Computed values

Task: estimate the r2SCAN+rVV10 result for Pt₂SnBi₃ (No. 6).
Answer: interband ε2 averaged over 800–2500 nm 34

Task: estimate the r2SCAN result for Mg₈Sn₂Si (No. 12).
Answer: interband ε2 averaged over 800–2500 nm 34

Task: estimate the r2SCAN result for CaNiGe₃ (No. 107).
Answer: interband ε2 averaged over 800–2500 nm 36

Q: What does r2SCAN give for V₄Al₂CN (No. 164)?
A: The interband ε2 averaged over 800–2500 nm is 27.

Q: What does r2SCAN+rVV10 give for La₅GeS₄ (No. 87)?
A: The interband ε2 averaged over 800–2500 nm is 5.1.

Task: estimate the r2SCAN result for Ir2TaIn (P4/mmm).
Answer: interband ε2 averaged over 800–2500 nm 20

Q: What does r2SCAN give for CoMn₃N₄ (No. 121)?
A: The interband ε2 averaged over 800–2500 nm is 29.

Q: What does r2SCAN give for Hf3Rh4Zn (P4/mmm)?
A: The interband ε2 averaged over 800–2500 nm is 26.

Q: What does r2SCAN give for Hf₂CrZn (No. 123)?
A: The interband ε2 averaged over 800–2500 nm is 20.

Task: estimate the r2SCAN result for La₂Ru₂Sn₂N (No. 12).
Answer: interband ε2 averaged over 800–2500 nm 27

Task: estimate the r2SCAN result for Hf₂Mo₃Si₄ (No. 14).
Answer: interband ε2 averaged over 800–2500 nm 42

Task: estimate the r2SCAN result for BaAlSi (No. 194).
Answer: interband ε2 averaged over 800–2500 nm 7.0